[rev-vdW-DF2] CH2OH on Me-amd-precovered Ir(111) (2.5 Me-amd/nm²), 1.61 nm² cell, Me-amd: N,N'-dimethylacetamidinate: shortest adsorbate-to-substrate C–Ir bond distance = 2.09 angstrom, shortest adsorbate-to-substrate O–Ir bond distance = 2.28 angstrom, d(C–H) in the adsorbate = 1.10 angstrom, d(C–O) in the adsorbate = 1.48 angstrom, d(O–H) in the adsorbate = 0.99 angstrom